Simulation summary

When an (010)-oriented 180° domain boundary in polar orthorhombic ZrO2, space group Pca2_1 (with the tetragonal pattern reversed and the polar layers in register, which is locally Pbca, strained across the polar axis by 0% along a and -3% along b) is calculated with HSE06 on r2SCAN+rVV10 geometries (remark: not checked against measurements), the domain wall energy is -44 mJ/m².